CuNbO$_3$ (C2/m, No. 12), Tb at the Cu position, site 4g at 0 0.15 0 by r2SCAN with HSE06 band edges (remark: further charges may be stable) -> number of unpaired spins in the +2 charge state (4f electrons not counted) 0.00, number of unpaired spins in the +1 charge state (4f electrons not counted) 1
F$_6$HoNaRb$_2$ (I4/m, No. 87), antisite Ho on the Na sublattice by r2SCAN with HSE06 band edges (remark: further charges may be stable) -> number of unpaired spins in the +2 charge state (4f electrons not counted) 0.00, number of unpaired spins in the +1 charge state (4f electrons not counted) 1, number of unpaired spins in the 0 charge state (4f electrons not counted) 0.00
CsHoCdTe3 (Cmcm), Cd on Ho's site by r2SCAN+rVV10 with HSE06 band edges (remark: further charges may be stable) -> number of unpaired spins in the 0 charge state (4f electrons not counted) 1, number of unpaired spins in the -1 charge state (4f electrons not counted) 0.00
Cs$_3$DyS$_6$Tb$_2$ (C2/m, No. 12), antisite Dy on the Tb sublattice by r2SCAN+rVV10 with HSE06 band edges -> number of unpaired spins in the +1 charge state (4f electrons not counted) 1, number of unpaired spins in the 0 charge state (4f electrons not counted) 0.00
AgCuZnSnSe4 (I-4), Pr on Ag's site by r2SCAN+rVV10 with HSE06 band edges (remark: further charges may be stable) -> number of unpaired spins in the +2 charge state (4f electrons not counted) 0.00, number of unpaired spins in the +1 charge state (4f electrons not counted) 1, number of unpaired spins in the 0 charge state (4f electrons not counted) 0.00
S$_3$Sr$_2$Zn (Pnma, No. 62), Pm at the Sr position, site 4c at 0.08 0.25 0.21 by r2SCAN with HSE06 band edges (remark: further charges may be stable) -> number of unpaired spins in the +1 charge state (4f electrons not counted) 0.00, number of unpaired spins in the 0 charge state (4f electrons not counted) 1
HfSiO4 (I41/amd), Nd on Hf's site by r2SCAN with HSE06 band edges (remark: further charges may be stable) -> number of unpaired spins in the 0 charge state (4f electrons not counted) 1, number of unpaired spins in the -1 charge state (4f electrons not counted) 0.00
CuMgVO4 (No. 63), praseodymium-on-copper substitution by r2SCAN with HSE06 band edges (remark: further charges may be stable) -> number of unpaired spins in the +2 charge state (4f electrons not counted) 0.00, number of unpaired spins in the +1 charge state (4f electrons not counted) 1, number of unpaired spins in the 0 charge state (4f electrons not counted) 2
TiSi2O6 (C2/c), Nd on Ti's site by r2SCAN with HSE06 band edges (remark: further charges may be stable) -> number of unpaired spins in the 0 charge state (4f electrons not counted) 1, number of unpaired spins in the -1 charge state (4f electrons not counted) 0.00
xenotime O$_4$PTb, Ca at the Tb position by r2SCAN with HSE06 band edges (remark: further charges may be stable) -> number of unpaired spins in the 0 charge state (4f electrons not counted) 1, number of unpaired spins in the -1 charge state (4f electrons not counted) 0.00
Dy$_2$O$_3$ (Ia$\bar{3}$, No. 206), Pm at the Dy position, site 24d at 0.28 0 0.25 by r2SCAN with HSE06 band edges -> number of unpaired spins in the 0 charge state (4f electrons not counted) 0.00, number of unpaired spins in the -1 charge state (4f electrons not counted) 1
InNa$_3$Se$_6$Tm$_2$ (C2/m, No. 12), Zr at the Tm position by r2SCAN+rVV10 with HSE06 band edges (remark: further charges may be stable) -> number of unpaired spins in the +1 charge state (4f electrons not counted) 0.00, number of unpaired spins in the 0 charge state (4f electrons not counted) 1
BaO$_4$W-II, Pm at the Ba position, site 4e at 0.5 0.56 0.85 by r2SCAN with HSE06 band edges (remark: further charges may be stable) -> number of unpaired spins in the +1 charge state (4f electrons not counted) 0.00, number of unpaired spins in the 0 charge state (4f electrons not counted) 1
ErNaS$_2$ (R$\bar{3}$m, No. 166), Mg at the Er position by r2SCAN with HSE06 band edges -> number of unpaired spins in the +1 charge state (4f electrons not counted) 0.00, number of unpaired spins in the 0 charge state (4f electrons not counted) 1, number of unpaired spins in the -1 charge state (4f electrons not counted) 0.00
CsTmZnSe3 (Cmcm), Tm vacancy by r2SCAN+rVV10 with HSE06 band edges (remark: further charges may be stable) -> number of unpaired spins in the +1 charge state (4f electrons not counted) 0.00, number of unpaired spins in the -1 charge state (4f electrons not counted) 0.00, number of unpaired spins in the -2 charge state (4f electrons not counted) 1, number of unpaired spins in the -3 charge state (4f electrons not counted) 0.00
double perovskite InNbO$_6$Sr$_2$ (P2$_1$/c, No. 14), Dy at the Sr position by r2SCAN with HSE06 band edges (remark: further charges may be stable) -> number of unpaired spins in the +1 charge state (4f electrons not counted) 0.00, number of unpaired spins in the 0 charge state (4f electrons not counted) 1, number of unpaired spins in the -3 charge state (4f electrons not counted) 0.00